Calculated properties

* ScSi deposited by thermal ALD on Sc/Si-terminated ScSi(010) (axes c < a < b), ScCl3 then SiH3Cl, doses: 10 Pa for 2 s then 100 Pa for 10 s, with 5 s purges: a mean-field microkinetic model on r2SCAN+rVV10//rev-vdW-DF2 (worse than guessing on published processes) (remark: this model missed its lab check; the model has no silicide that is richer in Si; saturation is unsure, as dense layers rebuild the surface; no growth of ScSi; that may be false, as this functional puts deposition too far uphill) net Sc loading per cycle at T = 400 °C 0.00 atoms/nm², net Si loading per cycle at T = 400 °C 0.00 atoms/nm²